Relaxed structures from a DFT study of a recoiling Sb atom in AlSb (F-43m); bonded to 4 Al, 144-atom cell at 0 K, 3° from pointing at a bonded neighbour, on a line that passes 0.1 Å from the Al atom 2.7 Å ahead

They can include metastable forms, forms that only their symmetry keeps from distorting, and reference structures, such as a clean host or a free molecule. Many lattices were held, and may come from another functional. Learned potentials proposed many of the starting structures, and made any amorphous part.

A supercell after a recoil (72 Al and 72 Sb atoms), relaxed in r2SCAN:
144
Lattice="12.3627 -9.272 -9.272 12.3627 -9.272 9.272 -12.3627 -9.272 9.272" pbc="T T T"
Al 9.192 -9.38 -6.27
Sb 13.752 -10.865 -4.797
Sb 7.65 -10.921 -4.726
Al 9.201 -12.466 -3.188
Al 6.105 -9.379 -3.182
Sb 15.484 -12.346 -3.066
Al 12.267 -9.329 -3.138
Sb 13.756 -14.084 -1.588
Sb 7.646 -14.002 -1.643
Sb 4.559 -10.907 -1.629
Sb 10.731 -10.91 -1.634
Sb 7.649 -7.827 -1.641
Sb 4.56 -4.732 -1.644
Al 15.417 -15.568 -0.056
Al 3.002 -15.545 -0.083
Al 9.192 -15.547 -0.103
Al 6.101 -12.461 -0.098
Al 12.271 -12.417 -0.057
Al 2.992 -9.374 -0.096
Al 9.192 -9.362 -0.084
Al 6.093 -6.285 -0.103
Al 3.02 -3.186 -0.095
Sb 1.45 -17.103 1.448
Sb 7.659 -17.096 1.449
Sb 13.812 -17.099 1.443
Sb 20.019 -17.107 1.447
Sb 4.567 -14.008 1.448
Sb 4.552 -7.828 1.449
Sb 1.46 -4.74 1.41
Sb -1.627 -14.011 1.459
Sb 10.735 -14.01 1.454
Sb 16.94 -14.011 1.481
Sb 1.479 -10.919 1.478
Sb 7.649 -10.92 1.45
Sb 13.821 -10.892 1.475
Sb -1.63 -1.653 1.453
Al -1.503 -7.699 1.575
Al -0.15 -9.357 2.928
Al -3.173 -6.353 2.924
Al 3.05 -18.605 2.985
Al 9.219 -18.64 2.977
Al 15.368 -18.634 2.998
Al 18.475 -15.572 3
Al -0.072 -15.549 3.006
Al 6.111 -15.549 2.984
Al 12.294 -15.542 2.999
Al -3.129 -12.457 3.033
Al 3.024 -12.472 2.993
Al 9.197 -12.455 3.004
Al 15.367 -12.46 2.993
Al 6.096 -9.378 2.99
Al 12.269 -9.366 3.011
Al 2.947 -6.314 2.967
Al -0.111 -3.257 2.968
Sb 7.669 -20.169 4.517
Sb 13.827 -20.19 4.544
Sb -1.63 -17.092 4.538
Sb 4.581 -17.075 4.543
Sb 10.74 -17.087 4.538
Sb 16.932 -17.108 4.542
Sb -4.714 -14.01 4.535
Sb 1.473 -14.005 4.542
Sb 7.652 -14.012 4.541
Sb 13.834 -14.003 4.544
Sb 4.563 -10.923 4.54
Sb 1.463 -7.88 4.53
Sb 7.645 -7.833 4.532
Sb -1.666 -4.764 4.524
Sb 4.603 -4.812 4.473
Sb -1.599 -10.912 4.566
Sb 10.729 -10.903 4.552
Sb -4.729 -7.806 4.552
Al -0.105 -6.321 6.022
Al 9.145 -21.767 6.058
Al 15.38 -21.722 6.098
Al 6.009 -18.756 6.075
Al 12.317 -18.598 6.076
Al 3.005 -15.557 6.085
Al 15.389 -15.555 6.073
Al -3.168 -15.543 6.095
Al 9.237 -15.516 6.094
Al -6.254 -12.46 6.088
Al -0.082 -12.472 6.096
Al 6.109 -12.462 6.087
Al 12.28 -12.454 6.079
Al -3.183 -9.372 6.072
Al 3.021 -9.379 6.088
Al 9.181 -9.374 6.099
Al -6.272 -6.283 6.097
Al 6.133 -6.305 6.123
Sb 7.562 -17.065 7.531
Sb 13.823 -23.273 7.63
Sb 10.78 -20.248 7.57
Sb 13.847 -17.069 7.629
Sb -1.637 -13.996 7.647
Sb 4.559 -14.009 7.625
Sb 10.768 -13.984 7.641
Sb -4.724 -10.903 7.638
Sb 1.477 -10.926 7.626
Sb 7.641 -10.916 7.642
Sb 13.839 -10.923 7.625
Sb -7.823 -7.815 7.644
Sb -1.628 -7.828 7.626
Sb 4.562 -7.836 7.639
Sb 7.665 -23.305 7.657
Sb 1.457 -17.069 7.656
Al 4.656 -20.052 7.772
Al 6.01 -21.747 9.076
Al 3.009 -18.691 9.127
Al 9.216 -24.85 9.179
Al 12.314 -21.744 9.221
Al 12.222 -15.617 9.196
Al -0.096 -15.538 9.185
Al 6.085 -15.54 9.213
Al 3.015 -12.465 9.182
Al 9.18 -12.479 9.18
Al -3.184 -12.449 9.18
Al -6.262 -9.354 9.175
Al -0.078 -9.379 9.156
Al 6.099 -9.382 9.191
Al 12.284 -9.394 9.171
Sb 9.281 -18.519 9.298
Sb -1.625 -17.09 10.731
Sb 4.525 -17.11 10.711
Sb -4.721 -14.02 10.72
Sb 1.469 -14.01 10.727
Sb 7.632 -13.996 10.743
Sb -7.798 -10.908 10.719
Sb -1.61 -10.919 10.711
Sb 4.543 -10.913 10.735
Sb 7.567 -20.283 10.755
Al 6.086 -18.608 12.279
Al -3.168 -15.552 12.273
Al 3.026 -15.548 12.273
Al -0.074 -12.463 12.263
Al 6.091 -12.456 12.273
Al -6.23 -12.432 12.25
Sb 4.559 -20.193 13.812
Sb 1.471 -17.095 13.811
Sb -1.615 -14.008 13.812
Sb 4.553 -13.998 13.828
Al 3.014 -18.639 15.36
Al -0.072 -15.557 15.356
Sb -1.609 -17.111 16.899
